Simulation summary

BiSc₃S₆ (No. 15) was studied in r2SCAN+rVV10, without spin-orbit coupling, averaged at 300 K, over all directions, where its mean hole mass equals 0.84 mₑ.

CsSmCdSe3 (Cmcm) was studied in r2SCAN+rVV10, averaged at 300 K, where its mean hole mass equals 0.88 mₑ.

Within r2SCAN, without spin-orbit coupling, averaged at 300 K, over all directions, Ba₃In₂O₅F₂ (No. 139) is found to have a mean hole mass of 0.83 mₑ.

Within r2SCAN, averaged at 300 K, over all directions, Sr4(CN2)N2 (Pnma) is found to have a mean hole mass of 5.36 mₑ.